[r²SCAN+SOC] V₈W (I4/mmm, No. 139), (100) face, 8.9 Å film: work function = 3.7 eV
[DFT (PBEsol)] AuAsTe (C2/m), (001) surface, 19.7 Å film: work function = 4.7 eV
[PBEsol+SOC] MnAl (Pmma), (100) surface, 8.5 Å film: work function = 4.7 eV
[WC] MnRhTe (F4̄3m, No. 216), (110) face, 10.7 Å film: work function = 4.2 eV
[WC] LaAuZn₂Si (Imm2, No. 44), (100) face, 12.7 Å film: work function = 3.5 eV
[DFT (r2SCAN)] MgHf₂S₄ (C2/m, No. 12), (001) face, 16.4 Å film: work function = 5.1 eV
[r²SCAN+SOC] SrLa₅In₆ (Immm, No. 71), (100) face, 8.3 Å film: work function = 3.4 eV
[hybrid DFT (HSE06)] Zr3Te, (110) film, about 10 Å thick, with Se for the outermost Te: work function = 3.6 eV
[DFT (r2SCAN)] Mn3Co5Ni2 (P4/mmm), (110) surface, 5.2 Å film (remark: not the ground state): work function = 4.4 eV
[BLYP] MgYNi₂Si₂ (P3̄m1, No. 164), (112̄0) face, 4.0 Å film: work function = 3.3 eV
[DFT (PBEsol)] LaPtAuAl₂ (P4/nmm, No. 129), (100) face, 6.6 Å film: work function = 3.9 eV
[HISS] Sc₅Ag₄Zn (P4/mmm, No. 123), (110) face, 4.8 Å film: work function = 3.8 eV
[HSE12s] PtPdTeSe₃ (Pc, No. 7), (010) face, 18.0 Å film: work function = 4.8 eV
[DFT (LDA)] ZrCoSi (P4/nmm, No. 129), (100) face, 5.6 Å film: work function = 4.1 eV
[GAM] Pd₇Cu₄Ga (P3̄m1, No. 164), (101̄0) face, 3.7 Å film: work function = 4.5 eV
[mBEEF] LiLaGe₂ (Pnma, No. 62), (001) face, 21.5 Å film: work function = 3.5 eV